[HISS] BaCeN2(11-20) slab in P6_3/mmc, No. 194, film thickness 7.3 Å: theoretical minimum direct energy gap = 1.534 eV
[MS-B86bl] TiRh3 in Pm-3m, Ge substituting for Ti, 1 in 8: near-Fermi-level density of states (DOS, window half-width ≈ 0.4 eV) = 0.800 states/eV per atom
[r2SCAN+rVV10] CoCu2Al4(100) slab in C2/m, No. 12, film thickness 12.5 Å: work function φ = 4.24 eV
[GGA-PBEsol] Sc3CoCu2 in Cmmm, No. 65, tungsten incorporated on the scandium sublattice (WSc) (8-fold site), doped with 8.33% tungsten: near-Fermi-level density of states (DOS, window half-width ≈ 0.4 eV) = 0.763 states/eV per atom, cell spin magnetic moment = 0.000 μ_B, maximum atom-resolved spin moment = 0.000 μ_B
[GGA-PBEsol] CuSn2 in Fm-3m, No. 225 (remark: doubtful): near-Fermi-level density of states (DOS, window half-width ≈ 0.4 eV) = 0.478 states/eV per atom
[HSE06 hybrid DFT] La4AgZn2Al in C2/m, No. 12: theoretical band gap = 0.00 eV
[TM] FePSe(001) slab in P2_1/c, No. 14, film thickness 10.6 Å: E_vac − E_CBM = 5.03 eV
[TPSSh] InAl5As6 in R3, No. 146, neutral arsenic vacancy defect (VAs) (site 3 of 4), simulation box of 24 atoms (remark: doubtful): theoretical largest gap near EF = 0.671 eV, cell spin magnetic moment = 1 μ_B